Computed values

| formula | space group | system | theory | remark | result |
|---|---|---|---|---|---|
| Mg2GaSbN4 | Pmn21 | - | DFT (r2SCAN) | - | crystal density 4.79 g cm⁻³; decomposition energy (negative if stable) -1 meV/atom; cohesive energy 4.05 eV per atom |
| Ag2 Ba1 (011) | Imma | - | RPBE | relaxed again into space group P6/mmm, with a volume 14% larger than its try's | RPBE adsorption energy of CO -0.23 eV; DFT (RPBE) adsorption energy for C* 4.48 eV; ΔE(*C) − ΔE(*CO) (GGA-RPBE) 4.71 eV |
| Sn1 Te4 Zr1 | Cmc2_1 | - | r2SCAN+rVV10 | - | bulk modulus B 26 GPa |
| Ba3 Bi1 Na1 O6 | R-3c | - | DFT (r2SCAN) | - | crystal density 6.46 g cm⁻³; decomposition energy (negative if stable) -104 meV/atom; cohesive energy 4.70 eV per atom |
| Cs8Hg7TcH8F48 | Cm | - | DFT (r2SCAN) | the magnetic order is undecided | magnetic moment 0.04 Bohr magnetons per atom |
| Al1 Li1 O4 Zr1 | Imma | - | DFT (r2SCAN) | - | crystal density 4.06 g cm⁻³; decomposition energy (negative if stable) 155 meV/atom; cohesive energy 6.32 eV per atom |
| HfTi3CN3 | R3m | (01-18) surface | DFT (r2SCAN) | - | surface energy 1.56 J/m² |
| Mn6FeSnN2 | Fm-3m | (110) surface | DFT (r2SCAN) | - | surface energy 1.48 J/m² |
| ordered Mg0.75Hg0.25O | Pm-3m | - | HSE06 with spin-orbit coupling where it matters, over all directions | - | CBM effective mass 0.22 m_0 |
| Ca4 Ge2 O1 | P2_1/m | - | DFT (r2SCAN) | - | magnetic moment 0.00 Bohr magnetons per atom |
| Ti1 W3 (221) | Fm-3m | - | DFT (r2SCAN) | - | work function Φ 4.18 eV |
| ordered Cd0.5Zn0.5O | I-42d | - | DFT (r2SCAN) | - | calculated band gap 0.35 eV |
| Ca2 O6 Sb1 Y1 | R-3 | - | DFT (r2SCAN) | - | magnetic moment 0.00 Bohr magnetons per atom |
| Bi1 Br3 Sr3 | I4_132 | - | r2SCAN+rVV10 | - | volume per atom 38.1 Å^3/atom |
| Ba3 Mn1 O5 | I4/mcm | - | r2SCAN+U | - | largest local moment 2.36 μB; magnetic polarization J 0.00 T; energy of the lowest non-ferromagnetic order relative to the ferromagnetic state -3 meV per magnetic atom |
| GeAs2Se4 | R-3m | interstitial Zn | r2SCAN+rVV10, against HSE06's band edges | - | ionisation energy of the defect's deepest level with respect to the closer band edge 0.35 eV |
| Ba1 O6 Se2 Zn1 | P2_1/c | - | DFT (r2SCAN) | - | magnetic moment 0.00 Bohr magnetons per atom |
| Co2 Si1 Zn1 | Fm-3m | - | DFT (r2SCAN) | - | largest local moment 0.63 μB; magnetic polarization J 0.00 T; magnitude of the spin polarization at the Fermi level 0.00 %; energy of the lowest non-ferromagnetic order relative to the ferromagnetic state -30 meV per magnetic atom |
| scheelite-type NaTcO4 | I41/a | (101) surface, atoms: as cut, against: water | band alignment in G0W0 (on r2SCAN's bands) | - | quasiparticle ionisation energy (IE) from G_0W_0 7.28 eV; electron affinity from one-shot GW 1.97 eV; G0W0 driving force for photocatalytic hydrogen evolution at pH 7 2.06 eV; hole driving force for water oxidation (G0W0, pH 7) 2.02 eV; G0W0 limiting driving force for water splitting at pH 7 2.02 eV |
| Ba2ZnO3 | C2/c | - | DFT (PBEsol) | - | calculated Eg (direct) 2.91 eV |
| S1 Si1 Te1 (101) | C2/m | - | DFT (r2SCAN) | - | surface energy 0.02 J/m² |
| Sr2NiMoO6 | I4/m | (001) surface, on: cation | DFT (r2SCAN) | with the H2O split | E_ads(H2O) on a metal or metalloid ion -2.06 eV; cation-site adsorption energy of H2O relative to that of NH3 -0.91 eV |
| potassium pyrotellurite | P2_1/c | - | hybrid DFT (HSE06) | - | calculated Eg (direct) 4.76 eV |
| Heusler LiPd2Ge | Fm-3m | (331) surface | DFT (r2SCAN) | - | work function Φ 3.87 eV |